DFT results

ScIn₂GaN₄ (#25) by r²SCAN => computed smallest direct gap 0.820 eV